Calculated properties

r²SCAN+rVV10 gives ruthenium-99 Mössbauer spectra of C₁₃H₂₀Cl₂N₂Ru (Cc) a Ru isomer shift relative to Ru metal of -0.58 mm/s, a signed quadrupole coupling constant (QCC) of Ru of 0.46 mm/s, an electric field gradient (EFG) Vzz at ruthenium nuclei of 5.93 ×10²¹ V/m² and a Ru quadrupolar asymmetry parameter ηQ of 0.77.

r2SCAN predicts that AlBa₂In₃Mg₄ (P4̄m2) has a reflection dip wavelength λ_dip of 740 nm and a R at the reflectance dip of 45 %.

r2SCAN predicts that AuLaSi₃ (P2/m) has an imaginary part of the interband dielectric function at 0.5 eV of 60, an imaginary part of the interband dielectric function at 0.75 eV of 40, an imaginary part of the interband dielectric function at 1 eV of 29, an imaginary part of the interband dielectric function at 1.25 eV of 25, an imaginary part of the interband dielectric function at 1.5 eV of 21 and an imaginary part of the interband dielectric function at 2 eV of 22.

r²SCAN+rVV10 gives Br₆CsIn₂Np (R3) a VB1–VB2 splitting in the spin channel of the VBM of 0.11 eV and an energy spacing ΔE between the α- and β-spin valence-band tops of 0.74 eV.

r2SCAN predicts that LiO₄PbTl (Imma) has an E_form of -1.14 eV atom⁻¹.

r²SCAN+rVV10 gives LaPSb₂ (Pm) an electronic density of states N(EF) with SO coupling of 0.012 per eV per atom.

r2SCAN gives Co₅Ga₃Mn₂ (R3̄m) a stiffness matrix element C11 of 340 GPa, a stiffness matrix element C12 of 113 GPa, a stiffness matrix element C13 of 87.9 GPa, a stiffness matrix element C33 of 365 GPa, a stiffness matrix element C44 of 81.9 GPa and a stiffness matrix element C14 of -46.7 GPa.

r²SCAN shifted to the HSE06 gap predicts that beta-K2SO4-type dirubidium molybdate has an E_onset (direct absorption, α = 1/μm) of 6.18 eV, a theoretical absorption onset relative to the band gap of 0.03 eV, an E_onset (direct absorption, α = 10/μm) of 6.24 eV, an α at 589 nm (direct transitions only) of 0.00 per μm and a limiting efficiency of a 0.5-micrometre-thick solar cell based on the direct absorption spectrum of 0.0 %.

r²SCAN+U gives spodiosite-type Ca₂ClCrO₄ a conduction-band effective mass of 3.60 m_0.

r2SCAN gives Al₂Co₂IrMn₂Ni (P4̄m2) a ħω_p (intraband, unscreened) of 3.45 eV, a lowest unscreened intraband plasma energy over electric-field directions of 3.18 eV, a ħω of the lowest plasmon of 18.20 eV, a total solar absorptance of an opaque surface of 50 %, a daylight transmittance of a 10 nm film of 22 % and a hyperbolic spectral bandwidth Δ(ħω) of 0.00 eV.

HSE06 gives Nd₂(C₃H₂O₆)₃·6H₂O (R32) (remark: 4f levels left out) a theoretical E_gap of 5.84 eV.

r2SCAN gives SrYOsO6 (P-31c) a theoretical E_gap of 0.00 eV.

r²SCAN+rVV10 gives Br₇Ca₂Rb₃ (I4/mmm) a conduction-band effective mass of 0.39 m_0.

r²SCAN+rVV10 gives Cs₂LiSb₂Sc (Ibam) a nearest-neighbour Sc–Sb distance of 2.87 Å, a nearest-neighbour Li–Sb distance of 2.99 Å and a nearest-neighbour Cs–Sb distance of 3.82 Å.

r2SCAN gives Ca₂O₆PtZn (P2₁/c) a G of 52.6 GPa, a tensile modulus of 141 GPa, a transverse contraction ratio of 0.34, a density of 6.26 g/cm^3, a bulk modulus (K) of 149 GPa and an AU of 0.28.

r2SCAN gives Al₇Ru₅Zr₆ (P6₃/mcm) a density of states at the Fermi level of 0.62 per eV per atom.